Simulation summary

Au₂Ca₅Cd (#140) by r²SCAN => Au–Au nearest-neighbor distance 2.97 angstrom, shortest Ca–Au distance 3.08 angstrom, shortest Ca–Cd distance 3.40 angstrom
Au₂Cu₃ (#71) by r²SCAN => Cu–Cu nearest-neighbor distance 2.49 angstrom, shortest Cu–Au distance 2.66 angstrom
Ti2AuN (Cmcm) by r²SCAN => shortest Ti–N distance 2.05 angstrom, Au–Au nearest-neighbor distance 2.70 angstrom
La₂NNiP (#11) by r²SCAN => shortest Ni–N distance 1.92 angstrom, shortest Ni–P distance 2.31 angstrom, shortest La–N distance 2.37 angstrom
C₈H₂₁NO₄S (#2) by r2SCAN+rVV10 => shortest H–O distance 1.00 angstrom, shortest H–N distance 1.03 angstrom, shortest C–H distance 1.09 angstrom, shortest O–S distance 1.45 angstrom
Mg₃Pd₂RuSn₃ (#189) by r²SCAN => shortest Ru–Sn distance 2.71 angstrom, shortest Pd–Sn distance 2.75 angstrom, shortest Mg–Pd distance 2.89 angstrom
Ru₂Y₃ (#176) by r²SCAN => Ru–Ru nearest-neighbor distance 2.31 angstrom, shortest Y–Ru distance 2.93 angstrom
aluminium monotelluride (#187) by r2SCAN+rVV10 => Al–Al nearest-neighbor distance 2.56 angstrom, shortest Al–Te distance 2.68 angstrom
Co₃MgO₂₄P₈ (#5) by r2SCAN+U => shortest P–O distance 1.47 angstrom, shortest Mg–O distance 2.00 angstrom, shortest Co–O distance 2.02 angstrom
BaGa₄Ir (#51) by r²SCAN => shortest Ir–Ga distance 2.37 angstrom, shortest Ba–Ga distance 3.32 angstrom
Ca4TcN5 (I4) by r²SCAN => shortest Tc–N distance 1.77 angstrom, shortest Ca–N distance 2.32 angstrom
Rb4DyU3S8 (R-3m) by r2SCAN+rVV10 => shortest Dy–S distance 2.78 angstrom, shortest U–S distance 2.81 angstrom, shortest Rb–S distance 3.30 angstrom